DFT results

compound & space group & system & functional & remark & result \\
\hline
Ru & #194 & lead on a ruthenium site at a coherent twin boundary (CTB) on (10-11) & PBEsol on r2SCAN geometries & not checked against measurements & segregation energy at the smaller site in the fault plane (negative = bound) -0.097 eV; segregation energy at the lowest-energy site near the fault (negative = bound) -0.308 eV \\
SiC & #186 & substitutional As on the Si site at the (6,2) double Shockley stacking fault on the (0001) plane, 4H polytype, Zhdanov numbers counted towards the Si face, charge +1 & HSE06 on r2SCAN geometries & not checked against measurements & dopant segregation energy at the site closest to the fault plane, taken from the side of the polar fault with the lower dopant energy, negative values meaning segregation is favored 0.088 eV; minimum segregation energy over sites near the planar fault, for the side of the polar fault on which the defect has the lower energy, negative if bound to the fault 0.021 eV \\